Calculated properties

At the HSE06 hybrid DFT level, a cobalt interstitial (Co(i)) in corundum (Al2O3) (charge 0, spin 1/2, about C1 symmetry, nucleus: Al with 6 O at 1.89 to 1.95 Å, 2.31 Å from the atom with the most spin) (remark: this charge is never the stable one; the isotropic part lacks core polarization) shows an isotropic hyperfine parameter a for ²⁷Al of -13.6 MHz and a b(²⁷Al) = (A∥ − A_iso)/2 of 1.25 MHz.